Simulation summary

r2SCAN gives Pt5O8 in F-43m (remark: doubtful: the gap is so narrow that the bands may be inverted) a hole effective mass mh* harmonically averaged over directions of 3.070 mₑ.
r²SCAN+D3(BJ) gives YCuP₂Te₆ in P3̄1c a hole effective mass mh* harmonically averaged over directions of 0.833 mₑ.